Calculations on a neutral helium interstitial defect in triclinic PdAg2GaF6 (space group #2) (30-atom cell) with r2SCAN+SOC (remark: doubtful: the average over energy may be far from the value at the Fermi level itself, and can even change the other way) yield a mean density of states in a window of roughly ±0.4 eV centred on E_F of 0.265 states/eV per atom.
With r2SCAN+rVV10, we obtain for a neutral Si vacancy in TiRh2Si (space group I4/mmm) (32-atom cell) a mean density of states in a window of roughly ±0.4 eV centred on E_F of 0.355 states/eV per atom.
Calculations on a neutral vacant yttrium site (next to 3 Sc and 9 Y) in rhombohedral Y3Sc2 (space group #166) (35-atom cell) with SOGGA11 yield a mean density of states in a window of roughly ±0.4 eV centred on E_F of 1.768 states/eV per atom.
With HSE06, we obtain for P substituting for N (site 4 of 5) in HfZr6C2N5 (space group Imm2) (1 in 10) a mean density of states in a window of roughly ±0.4 eV centred on E_F of 0.239 states/eV per atom.
Calculations on neutral tin on the selenium site (next to 3 In and 1 Mg) in rhombohedral MgSnIn4Se8 (space group #160) (28-atom cell) with r²SCAN yield a mean density of states in a window of roughly ±0.4 eV centred on E_F of 0.263 states/eV per atom.
Calculations on a carbon substitutional on sulfur (6-fold site) in hexagonal Nb3S4 (space group #176) (1 in 16) with PBEsol yield a mean density of states in a window of roughly ±0.4 eV centred on E_F of 0.401 states/eV per atom.
Calculations on moncheite (PtTe2) with r2SCAN-L yield a mean density of states in a window of roughly ±0.4 eV centred on E_F of 0.389 states/eV per atom.
With HSE12s, we obtain for a manganese substitutional on ruthenium in tetragonal Ta6CrRu (space group #139) (1 in 4) a mean density of states in a window of roughly ±0.4 eV centred on E_F of 0.604 states/eV per atom.
With r²SCAN, we obtain for a neutral vacant tellurium site in tetragonal Pd4Ag3Te (space group #139) (32-atom cell) a mean density of states in a window of roughly ±0.4 eV centred on E_F of 0.353 states/eV per atom.
Calculations on a lithium substitutional on niobium (7-fold site) in tetragonal Nb5Se4 (space group #87) (1 in 15) with GFN1-xTB (tight binding) yield a mean density of states in a window of roughly ±0.4 eV centred on E_F of 1.305 states/eV per atom.
Calculations on a tantalum substitutional on molybdenum in Cr3Si-type Mo3Sn (1 in 24) with PBEsol yield a mean density of states in a window of roughly ±0.4 eV centred on E_F of 0.568 states/eV per atom.
With HSE06, we obtain for a neutral vacant zinc site (next to 4 Sc and 4 Zn) in cubic ScAgZn2 (space group #216) (32-atom cell) a mean density of states in a window of roughly ±0.4 eV centred on E_F of 0.368 states/eV per atom.
With HSE06, we obtain for CrMnAs (space group P4/nmm) a mean density of states in a window of roughly ±0.4 eV centred on E_F of 0.070 states/eV per atom and a highest spin magnetic moment among all atomic sites of 4.432 μ_B. In experiments on CrMnAs (Cu2Sb type, P4/nmm), the ordered moment is 3.14 μB (for Mn, M(II) site, mainly Mn).
Calculations on tetragonal BaCaZn (space group #129) with r²SCAN yield a mean density of states in a window of roughly ±0.4 eV centred on E_F of 0.894 states/eV per atom.
Calculations on tetragonal LaAuAl6 (space group #123) with r²SCAN yield a mean density of states in a window of roughly ±0.4 eV centred on E_F of 0.284 states/eV per atom.
Calculations on orthorhombic Ca2Zn3InGa4 (space group #21) with PBEsol yield a mean density of states in a window of roughly ±0.4 eV centred on E_F of 0.304 states/eV per atom.
Calculations on a molybdenum substitutional on zirconium in trigonal Sc2ZrN3 (space group #164) (1 in 4) with r2SCAN+SOC yield a mean density of states in a window of roughly ±0.4 eV centred on E_F of 0.216 states/eV per atom.
Calculations on a neutral vacant hafnium site in triclinic Mg2HfGa5 (space group #2) (32-atom cell) with PBEsol yield a mean density of states in a window of roughly ±0.4 eV centred on E_F of 0.374 states/eV per atom.
Calculations on a neutral vacant tin site (site 7 of 7) in trigonal Sn7Ge4Si (space group #156) (36-atom cell) with r2SCAN+SOC yield a mean density of states in a window of roughly ±0.4 eV centred on E_F of 0.246 states/eV per atom.
Calculations on orthorhombic PdAuCu2Sn2 (space group #74) with r²SCAN (remark: doubtful) yield a mean density of states in a window of roughly ±0.4 eV centred on E_F of 0.334 states/eV per atom.
Calculations on monoclinic Sc3SeTeS (space group #15) with PBEsol yield a mean density of states in a window of roughly ±0.4 eV centred on E_F of 0.558 states/eV per atom and a Sc3SeS2–Sc3SeTe2 mixing energy (Immm endmembers as reference) of 22.48 meV/atom.
Calculations on a gold substitutional on rhodium in tetragonal Mg4RhCu3 (space group #123) (1 in 4) with MS-PBEl yield a mean density of states in a window of roughly ±0.4 eV centred on E_F of 0.354 states/eV per atom.
Calculations on a neutral selenium self-interstitial in rhombohedral FeCo2NiSe6 (space group #146) (30-atom cell) with PBEsol yield a mean density of states in a window of roughly ±0.4 eV centred on E_F of 0.677 states/eV per atom.
With r²SCAN, we obtain for rhombohedral ordered Ba1.5Ca0.5Pt3Cu (space group #160) a mean density of states in a window of roughly ±0.4 eV centred on E_F of 0.391 states/eV per atom, a Hill-averaged shear modulus G_H of 36.22 GPa, a Young's modulus (Voigt–Reuss–Hill average) of 97.37 GPa, a Ca2Pt3Cu–Ba2Pt3Cu mixing energy (R-3m endmembers as reference) of 15.99 meV/atom, a VRH Poisson's ratio of 0.344 and a longitudinal sound speed in the polycrystalline material of 3.566 km s⁻¹.